Calculated properties

Formula; Case; Functional; Remark; Result
subsurface interstitial F under the Sc-terminated ScSi(010) surface; axes c < a < b, 1.7 F atoms/nm², most stable site 2.15 to 4.3 Å deep; rev-vdW-DF2; -; "wavenumber ν̃ of the lowest of three localised fluorine vibrations in a static lattice 289 cm⁻¹; middle of the three vibrational frequencies of F (host atoms fixed) 320 cm⁻¹; frozen-host frequency of the hardest of the three vibrational modes of the fluorine atom 326 cm⁻¹"
atomic F on the Si-terminated NiSi2(111) surface; the most weakly bound atom of an adsorbed layer of 9.8 F atoms/nm² (5 per cell), with the others left on the surface, most stable site; rev-vdW-DF2; metastable, as a structure with another adatom moved lies lower; "wavenumber ν̃ of the lowest of three localised fluorine vibrations in a static lattice 20 cm⁻¹; middle of the three vibrational frequencies of F (host atoms fixed) 94 cm⁻¹; frozen-host frequency of the hardest of the three vibrational modes of the fluorine atom 639 cm⁻¹"
an extra F atom in amorphous Hf41Si11N48; in one cell, at the highest saddle of the easiest endless path, with nearby atoms Si 1.79, Hf 2.09, N 2.66 Å away; r2SCAN; "a learned potential made the glass; no mode is imaginary here, as the unstable one also moves the host"; "wavenumber of the lowest of three localised fluorine modes in a rigid host 80 cm⁻¹; F vibrational frequency (host atoms fixed, middle of three modes) 219 cm⁻¹; F vib. freq. (highest of 3, fixed host) 430 cm⁻¹"
excess fluorine atom in a-Ir₄₅Ta₅₅; one structural model, energetically preferred site, distances to Ta: 2.13, 2.22, 2.22 Å; r2SCAN; "a most stable site has a host atom moved to another place, and a lower one may have been missed; a learned potential made the glass"; "wavenumber of the lowest of three localised fluorine modes in a rigid host 211 cm⁻¹; F vibrational frequency (host atoms fixed, middle of three modes) 312 cm⁻¹; F vib. freq. (highest of 3, fixed host) 377 cm⁻¹"
transition state for F diffusion into Si-terminated TaSi₂(10-12); most weakly bound F adatom at a coverage of 4.9 atoms/nm² (5 per cell), the rest remaining adsorbed, between its most stable surface site and its most stable subsurface site within 2.15 Å of the surface; rev-vdW-DF2; -; "lower transverse-mode frequency of fluorine in the rigid-lattice approximation 250 cm⁻¹; higher of the two F vibrational frequencies perpendicular to the path (host atoms fixed) 484 cm⁻¹"